Within SG4, an AlRh2Sc3(110) slab [P4/mmm, #123] (9.1 Å film) is found to have a calculated E_gap of 0.0 eV. Cd substituting for Cu in PtCuZn3 [C2/c] (1 in 6) was studied in HSE, where its near-Fermi-level density of states (DOS, window half-width ≈ 0.4 eV) equals 0.232 states/eV per atom. a W6NbTa(100) slab [Imm2, #44] (7.9 Å film) was studied in GGA-PBEsol, where its specific surface energy equals 4.1 J m-2. Pd2Ag2Ca3Sr [P-4m2, #115] was studied in GGA-PBEsol, where its near-Fermi-level density of states (DOS, window half-width ≈ 0.4 eV) equals 0.469 states/eV per atom. Within HSE, a neutral Te vacancy (next to 2 Cd and 2 Mg) in Mg3Cd3Se4Te2 [P1] (24-atom cell, from the pure elements) (remark: doubtful: it includes the strain energy of another functional's geometry) is found to have an E_f of 2.7 eV. CuAu2Pd5 [Pbam, #55] was studied in optPBE-vdW, where its near-Fermi-level density of states (DOS, window half-width ≈ 0.4 eV) equals 1.078 states/eV per atom. Within r²SCAN, Au18Mn2Ta3Hf [I4mm, #107] is found to have a density of 17.10 g cm⁻³, a mean nearest-neighbour (NN) spacing of 2.899 Å, an a-axis lattice constant of 5.865 Å, a cell length c of 24.71 Å, a Hf–neighbour distance averaged over the 12 closest atoms of 2.934 Å and a Ta–neighbour distance averaged over the 12 closest atoms of 2.922 Å. The point defect V_{Mn}^× (4-fold site) in Mn3Cr3O8 [C2/m, #12] (28-atom cell) was studied in r²SCAN (remark: not the ground state), where its net magnetic moment of the simulation cell (spin only) equals 39 Bohr magnetons and its largest single-site spin moment (m_max) equals 4.171 Bohr magnetons. Within r2SCAN+rVV10, the point defect H_{i}^× in Au2BaO2 [I41/amd, #141] (30-atom cell) is found to have a net magnetic moment of the simulation cell (spin only) of 1 Bohr magnetons and a largest single-site spin moment (m_max) of 0.158 Bohr magnetons. Ni2CoB [Cmcm, #63] was studied in MACE-MPA-0 (machine-learned potential), where its lowest Γ-point phonon frequency excluding acoustic modes (imaginary reported as negative) equals 112.3 1/cm. Within GGA-PBEsol, PdNi3PtLa [Imma, #74] is found to have a ΔHf of -0.5 eV atom⁻¹. The point defect Bi_{Te} in ZnFr2Te2 [C2/c, #15] (1 in 12) was studied in r²SCAN, where its energy of substitution equals 2.2 eV.